Simulation summary

At the r2SCAN level, an O atom (bonded to 4 In; 3.32 Å from the defect) at interstitial H (charge +1; as a hydroxyl; nearest metals Ga at 2.5 Å, Ga at 2.7 Å, In at 2.7 Å, In at 2.7 Å and Ga at 2.8 Å) in amorphous ternary oxide containing indium and gallium in a mole ratio of 1 to 1 (remark: such values missed their lab check; a learned potential made the glass) shows a ¹⁷O quadrupole coupling C_Q (eQV_zz/h) of 1.74 MHz and a quadrupolar asymmetry parameter ηQ of 0.45.
At the HSE06 on r²SCAN geometries level, an O atom (bonded to 3 In and 1 Zn; 3.20 Å from the defect) at an O vacancy holding one H (charge -1; as H on metal; the missing O was bonded to 2 In, 1 Ga and 1 Zn; nearest metals In at 1.6 Å, In at 2.0 Å, Zn at 2.2 Å, Ga at 3.3 Å and Ga at 3.4 Å) in InGaZnO4 in the amorphous state (remark: such values missed their lab check; a learned potential made the glass; metals trap two of the electrons, and in HSE06 such forms are almost never as stable as charge +1) shows a ¹⁷O quadrupole coupling C_Q (eQV_zz/h) of 1.49 MHz.
According to HSE06 on r²SCAN geometries, an O atom (bonded to 1 In and 2 Ga; to 2 In and 2 Ga without the defect; 2.34 Å from the defect) at interstitial H (charge -1; as a hydroxyl; nearest metals Ga at 2.3 Å, Zn at 2.3 Å, In at 2.6 Å, Ga at 2.8 Å and Ga at 3.0 Å) in amorphous In-Ga-Zn-O (In:Ga:Zn = 1:2:1) (remark: such values missed their lab check; a learned potential made the glass; it may ionize in a larger cell; metals trap two of the electrons, and in HSE06 such forms are almost never as stable as charge +1) has a ¹⁷O quadrupole coupling C_Q (eQV_zz/h) of 5.25 MHz.
According to r²SCAN with semicore states, an O atom (bonded to 1 Ga and 2 Zn at 1.80 to 1.91 Å) in amorphous ternary oxide containing gallium and zinc in a mole ratio of 1 to 5 (defect-free quenched configuration #1) (remark: such values missed their lab check; a learned potential made the glass; the sign means little, as η is near 1) has a ¹⁷O quadrupole coupling C_Q (eQV_zz/h) of -2.50 MHz.